First-principles data

Task: estimate the rVV10 result for an isolated sheet of monoclinic HfSbSe4 [C2/m] (1 layer thick).
Answer: electronic DOS in a window of about ±0.2 eV centered on the Fermi energy 0.441 states/eV per atom

Q: What does MGGAC give for a neutral Mg interstitial (Mg_{i}) in tetragonal Mg14InBi [P4/mmm] (32-atom simulation cell)?
A: The electronic DOS in a window of about ±0.4 eV centered on the Fermi energy is 0.361 states/eV per atom.